ωB97M-V/SMD//B3LYP-D4 run on the first transition state in the aqueous cleavage of the P-F bond of [PH(O)2-F]⁻ by acid hydrolysis with H3O⁺, 3 further explicit waters, etchant at 1 mol/L, associative path; at this point: P-O forms and H transfer finished: Wiberg bond index of the P–F bond to the leaving group = 0.47, central P atomic charge (IAO) = 1.97 e, q_IAO(leaving F) = -0.64 e, WBI of the forming P–O bond = 0.45
ωB97M-V/SMD//B3LYP-D4 run on transition state in the aqueous cleavage of the P-F bond of [PH(O)2-F]⁻ by OH⁻, 3 further explicit waters, etchant at 1 mol/L, direct path with no adduct; at this point: P-O forms and P-F breaks (remark: continuum solvation is poor at so high a charge) finished: Wiberg bond index of the P–F bond to the leaving group = 0.43, central P atomic charge (IAO) = 1.94 e, q_IAO(leaving F) = -0.67 e, WBI of the forming P–O bond = 0.29